First-principles data

Formula  Space group  Theory  Remark  Result
orthorhombic Y₂Zn₃In₃  Pmmm  DFT-r2SCAN  -  volume 21.5 Å³/atom
tetragonal Y₂RhIr₄Ge₃  P-4m2  DFT-r2SCAN  metallic, and in good metals electrons carry most of the heat  bulk over shear modulus 3.32; longitudinal sound speed 4.65 km/s; transverse sound speed 2.16 km/s; mean sound speed 2.43 km/s; Debye temperature 277 K; minimum lattice thermal conductivity 0.73 W/(m K)
TlAlV2O8  C2/m  DFT-r2SCAN  -  mean electron mass 2.50 m_e
ZnTe  F-43m  r²SCAN+rVV10 shifted to the HSE06 gap  -  direct absorption at 589 nm 0.00 per μm; efficiency of an ideal solar cell 0.5 μm thick by direct absorption 14.7 %
RhSiTe3  R-3  r²SCAN+rVV10  -  energy above hull 31 meV/atom; cohesive energy 3.95 eV/atom; density 6.45 g/cm³; formation energy with spin-orbit coupling -0.307 eV/atom
cubic YScNi₄  F-43m  DFT-r2SCAN  -  colour CIELAB (L*) 83; colour CIELAB (a*) 4; colour CIELAB (b*) 5; colour CIELAB (C*) 6
rhombohedral Zr₂AlC  R-3m  DFT-r2SCAN  metallic, and in good metals electrons carry most of the heat  electronic thermal conductivity by Wiedemann Franz at 300 K 30 W/(m K); bulk over shear modulus 1.48; longitudinal sound speed 6.74 km/s; transverse sound speed 4.02 km/s; mean sound speed 4.45 km/s; Debye temperature 512 K; minimum lattice thermal conductivity 1.2 W/(m K)
tetragonal Hf₂Ni₉Ge  P4/mmm  DFT-r2SCAN  -  unscreened plasma energy of free electrons 2.08 eV; least unscreened plasma energy over polarisations 1.60 eV; lowest plasmon 16.04 eV; plasmonic quality −ε1/ε2 at 633 nm 0.15; sunlight absorbed by an opaque piece 39 %; daylight through a 10 nm film 17 %
Y3RuAg2  P4/mmm  DFT-r2SCAN  -  bulk modulus 84 GPa
tetragonal Pd₂AuSb  P4/mmm  DFT-HSE06  -  calculated band gap with spin-orbit coupling 0.00 eV
monoclinic Tl₃RuBr₂F₆  C2/m  DFT-r2SCAN  -  quadrupole coupling size (Br) 84.4 MHz; highest NQR line (Br) 42.4 MHz
monoclinic La₈NiAl₂  C2/m  DFT-r2SCAN  -  interband ε2 (3 eV) 12; interband ε2 (5 eV) 4.9
monoclinic Cs₆H₂ClF₃  C2/m  r²SCAN+rVV10  -  energy of formation -1.92 eV/atom
orthorhombic CaMgPtIn  Cmc2₁  DFT-r2SCAN  -  wavelength (dip in reflectance) 500 nm; reflectance (dip in reflectance) 46 %
tetragonal Nb₉Ni₄Si  I4/mcm  DFT-r2SCAN  -  reflectance (450 nm) 61 %; reflectance (550 nm) 62 %; reflectance (633 nm) 64 %; reflectance (650 nm) 64 %
cubic Cs₂PCl₇  Fm-3m  r²SCAN+rVV10  -  distance to the next valence band 0.00 eV